Calculated properties

crystal & symmetry & method & theoretical direct band gap [eV] \\
\hline
magnesium tetrahydroaluminate & P2, No. 3 & HSE06 & 4.82 \\
BaHf(BO₃)₂ & R-3c, No. 167 & HSE06 & 6.60 \\